Computed values

Task: estimate the one-shot HSE06 on r2SCAN+rVV10 orbitals and geometries result for a t-HfO2 (001) slab in vacuum (P42/nmc, 2 cation layers) (indexing cell: 3.6 × 3.6 × 5.2 Å, adsorbates: none, symmetry: constrained) (remark: not checked against measurements).
Answer: energy of the parent bulk crystal relative to the bulk monoclinic (P21/c) phase 155.5 meV per cation